Computed values

formula	symmetry	experiment	method	result
Ag$_{8}$In$_{7}$NbTe$_{8}$Se$_{8}$	C2	-	r2SCAN+rVV10	density 5.85 g/cm³; energy above competing phases 77 meV/atom; cohesive energy 3.25 eV/atom
VCoAs	Pnma	-	DFT-r2SCAN	density 7.95 g/cm³; energy above competing phases -1 meV/atom; cohesive energy 4.53 eV/atom
NiSb$_{2}$O$_{4}$	P4$_{2}$/mbc	-	r2SCAN+U+rVV10	density 5.86 g/cm³; energy above competing phases -24 meV/atom
Sr$_{5}$CaO$_{6}$	C2/m	-	DFT-r2SCAN	density 4.78 g/cm³; energy above competing phases 17 meV/atom; cohesive energy 5.34 eV/atom
Zr$_{4}$CoPd	I422	-	DFT-r2SCAN	density 7.59 g/cm³; energy above competing phases 61 meV/atom; cohesive energy 5.55 eV/atom; states at Fermi level 1.09 per eV per atom
AgIn$_{5}$Se$_{8}$	P-42m	-	r2SCAN+rVV10	density 5.52 g/cm³; energy above competing phases 6 meV/atom; cohesive energy 3.34 eV/atom
Mg$_{32}$Rh$_{31}$PbSi$_{32}$	Cm	-	DFT-r2SCAN	density 5.66 g/cm³; energy above competing phases 19 meV/atom; cohesive energy 4.62 eV/atom; states at Fermi level 0.35 per eV per atom
orthorhombic CrLaO₃	-	density 6.74 g/cm³ (perovskite)	DFT-r2SCAN	density 6.76 g/cm³; energy above competing phases -128 meV/atom; cohesive energy 6.37 eV/atom
Hg7Cd24InSe32	P-43m	-	r2SCAN+rVV10	density 6.10 g/cm³; energy above competing phases 17 meV/atom; cohesive energy 2.57 eV/atom; states at Fermi level 0.04 per eV per atom
FeCr$_{8}$Mo$_{7}$F$_{48}$	R-3	-	DFT-r2SCAN	density 4.19 g/cm³; energy above competing phases 5 meV/atom; cohesive energy 4.64 eV/atom
Cd$_{4}$MnTeSe$_{4}$	I-4	-	r2SCAN+rVV10	density 5.48 g/cm³; energy above competing phases 16 meV/atom; cohesive energy 2.92 eV/atom
Ag$_{16}$Ge$_{7}$RuO$_{24}$	P1	-	DFT-r2SCAN	density 6.56 g/cm³; energy above competing phases 60 meV/atom; cohesive energy 3.97 eV/atom; states at Fermi level 0.08 per eV per atom